The band of the bend of OH bonded to Si (the 2nd highest in wavenumber of 6 such; one mode per cell) at the reacting site before the step Si-O-H* + HfCl4 → Si-O-HfCl3* + HCl (earlier: SiCl4 binds at O-H and loses Cl as HCl, then H2O replaces the grafted group's Cl with OH, releasing HCl (three times)) on Q³ α-cristobalite SiO₂(101) surface (4.9 SiOH nm⁻²) (cell area 1.6 nm²) was studied in DFT (PBEsol) (remark: not checked against measurements; rough, from few k-points), where its IR intensity per cell summed over both in-plane directions equals 270 km/mol.